Computed values

CoO$_{6}$WZn$_{2}$ (R3) was studied in DFT-HSE06, where its size of the largest magnetic moment inside any cobalt atomic sphere equals 2.61 μB.